DFT results

Within r2SCAN meta-GGA, Cr4Mn2Ga3N3 (space group C2/c, #15) is found to have a number of electrons in occupied 4p states per Ga atom of 2.3, a gallium 4p band centre (filled states only, Fermi level at zero) of -3.82 eV, a number of electrons in occupied 2p states per N atom of 4.2 and a nitrogen 2p band centre (filled states only, Fermi level at zero) of -5.89 eV. Within r2SCAN meta-GGA, K4MgCdSn2 (space group P-6m2) is found to have an imaginary dielectric function ε_2 (interband only) at 0.5 eV of 5.6, an imaginary dielectric function ε_2 (interband only) at 0.75 eV of 5.7, an imaginary dielectric function ε_2 (interband only) at 1 eV of 13, an imaginary dielectric function ε_2 (interband only) at 1.25 eV of 13, an imaginary dielectric function ε_2 (interband only) at 1.5 eV of 10 and an imaginary dielectric function ε_2 (interband only) at 2 eV of 18. Within r2SCAN meta-GGA, Pd2In (space group Pnma, #62) is found to have an elastic tensor component C44 of 52.7 GPa, an elastic tensor component C55 of 18.8 GPa and an elastic tensor component C66 of 49.4 GPa. Within r2SCAN meta-GGA, Ca2AgAu (space group P21/m, #11) is found to have a ratio of absorption cross-section to particle volume for a small sphere suspended in water at wavelengths of 400 to 700 nm of 35 μm²/μm³ and a ratio of absorption cross-section to particle volume for a small sphere suspended in water at wavelengths of 700 to 1350 nm of 6.7 μm²/μm³. AgCmS2 (space group P21/c, #14) was studied in r2SCAN meta-GGA, where its energy above the convex hull equals 10 meV/atom, its cohesive energy equals 4.60 eV per atom, its crystallographic density D_x equals 8.15 g/cc, its net magnetic moment equals 0.00 μB per formula unit and its formation enthalpy with spin-orbit coupling equals -1.438 eV per atom. Gd(C2O4)Cl·3H2O (space group P21/c, #14) was studied in r2SCAN+rVV10, where its average Bader volume of Gd equals 14.0 Å^3, its average Bader volume of H equals 2.0 Å^3, its average Bader volume of C equals 5.2 Å^3, its average Bader volume of O equals 15.3 Å^3 and its average Bader volume of Cl equals 29.9 Å^3. C5H5NO3SZn (space group P21/c, #14) was studied in r2SCAN+rVV10, where its bulk-to-shear modulus ratio equals 2.19, its longitudinal acoustic velocity equals 3.52 km/s, its S-wave velocity V_S equals 1.87 km/s, its Debye velocity equals 2.09 km/s, its Θ_D equals 285 K and its minimum lattice thermal conductivity κ_min equals 0.84 W m⁻¹ K⁻¹. Within r2SCAN meta-GGA, Y2ScHf3N6 (space group C2/m, #12) is found to have a N_4d(E_F) of Y in states/(eV·Y atom) of 0.30, a N_3d(E_F) of Sc in states/(eV·Sc atom) of 0.42, a N_5d(E_F) of Hf in states/(eV·Hf atom) of 0.37 and a N_2p(E_F) of N in states/(eV·N atom) of 0.075.